Calculated properties

Formula, Case, Theory, Remark, net Ir GPC at 300 °C [atoms/nm²], net Ir GPC at 400 °C [atoms/nm²]
Ir grown on Ir(100) by thermal ALD from alternating exposures to (MeCp)Ir(cod) and H2, "doses: 10 Pa for 2 s then 100 Pa for 10 s, with 5 s purges, cod: 1,5-cyclooctadiene", a mean-field microkinetic model on optB88-vdW//rev-vdW-DF2 (worse than guessing on published processes), "this model missed its lab check; the model has no sink for the precursor's carbon, so any that stays limits growth; self-limited growth", 0.49, 0.79